Calculated properties

1. amorphous gallium zinc oxide with an atomic Ga:Zn ratio of 1:5, Zn atom (bonded to 4 O; 3.94 Å from the defect) at an O vacancy holding one H (charge +1; as H on metal; the missing O was bonded to 1 Ga and 3 Zn; nearest metals Zn at 1.7 Å, Zn at 2.1 Å, Zn at 2.2 Å, Ga at 3.0 Å and Zn at 3.4 Å): DFT-r2SCAN (remark: such values missed their lab check; a learned potential made the glass) quadrupole coupling C_Q of ⁶⁷Zn 31.0 MHz, field-gradient asymmetry η 0.24
2. amorphous gallium zinc oxide with an atomic Ga:Zn ratio of 1:2, Zn atom (bonded to 4 O at 1.90 to 2.00 Å), pristine structure from quench run 3: HSE06 on r2SCAN geometries (remark: such values missed their lab check; a learned potential made the glass) quadrupole coupling C_Q of ⁶⁷Zn 18.6 MHz
3. amorphous indium zinc oxide with an atomic In:Zn ratio of 1:5, Zn atom (with a share of the trapped electrons; neighbours O at 1.93, 2.05 and 2.25 Å; nearest metal Zn at 2.44 Å; 1.53 Å from the defect) at an O vacancy (charge 0; the missing O was bonded to 1 In and 3 Zn; nearest metals Zn at 1.5 Å, Zn at 2.0 Å, Zn at 2.4 Å, In at 2.5 Å and Zn at 3.1 Å): DFT-r2SCAN (remark: such values missed their lab check; a learned potential made the glass; the sign means little, as η is near 1) quadrupole coupling C_Q of ⁶⁷Zn 23.0 MHz, field-gradient asymmetry η 0.96
4. amorphous indium zinc oxide with an atomic In:Zn ratio of 1:3, Zn atom (neighbours O at 1.84, 1.84 and 1.89 Å; nearest metal Zn at 2.90 Å; 2.14 Å from the defect) at an O vacancy (charge +2; the missing O was bonded to 2 In and 2 Zn; nearest metals Zn at 2.1 Å, Zn at 2.5 Å, In at 2.5 Å, Zn at 2.9 Å and In at 2.9 Å): HSE06 on r2SCAN geometries (remark: such values missed their lab check; a learned potential made the glass; includes a lasting rearrangement of the glass) quadrupole coupling C_Q of ⁶⁷Zn 62.2 MHz, field-gradient asymmetry η 0.18
5. amorphous indium zinc oxide with an atomic In:Zn ratio of 1:2, Zn atom (bonded to 4 O; 2.57 Å from the defect) at interstitial H (charge +1; as a hydroxyl; nearest metals Zn at 2.4 Å, Zn at 2.4 Å, Zn at 2.5 Å, Zn at 2.6 Å and In at 2.6 Å): DFT-r2SCAN (remark: such values missed their lab check; a learned potential made the glass) quadrupole coupling C_Q of ⁶⁷Zn 29.9 MHz, field-gradient asymmetry η 0.45